crystal, symmetry, case, method, result
(001) BaCuN surface, "C2/c, No. 15", another cut, r2SCAN+rVV10, surface formation energy 0.88 J m-2
Pd3Al4Ge, "R-3m, No. 166", -, r²SCAN, E_f -0.57 eV/atom